First-principles data

formula  space group  theory  remark  formation energy [eV per atom]
W₃Ta₂Mo  P-3m1  PET-OMat-S (machine-learned potential)  -  -0.11
Cs2H6GeO6  R-3  SevenNet-l3i5 (machine-learned potential)  doubtful: it relaxed to a cell whose proportions differ from the given one's by over 8%  -1.29
Al₂NaKSi₂  P4mm  DFT-LDA  -  -0.12
In₃AgAs₂Te₂  P-4m2  DFT (PBEsol)  -  -0.20
Al₂AgMgSr  Imm2  hybrid DFT (HSE06)  doubtful: it includes the strain energy of another functional's geometry  -0.23
AuCaSr₂  Amm2  MS-B86bl  doubtful: it includes the strain energy of another functional's geometry  -0.35
CdNaKS₂  I-4m2  PET-OMAD-S (machine-learned potential)  -  -0.91
Rh₃V₂Mg  P4/mmm  DFT (r2SCAN)  -  -0.46
YScCuAg  P4mm  hybrid DFT (HSE06)  doubtful: it includes the strain energy of another functional's geometry  -0.27
Ga₂InN₂As  P3m1  SevenNet-l3i5 (machine-learned potential)  -  -0.07
In₄GaAs₅  Imm2  hybrid DFT (HSE06)  -  -0.37
K2Na2Cd4BiAs3  I4mm  DFT (r2SCAN)  -  -0.46